Simulation summary

## tetragonal Cd4YPO4 (space group #123)
DFT (LDA) results
density of states at the Fermi level: 0.011 states/eV per atom
shear modulus (Hill average): 40.49 GPa
Young's modulus (Hill average): 108.2 GPa
elastic constant C11: 191.3 GPa
elastic constant C12: 105.8 GPa
elastic constant C13: 59.69 GPa

## zinc-blende magnesium selenide
PBE0 results
calculated smallest direct gap: 4.311 eV
lab value: band gap 4.0 eV (zincblende)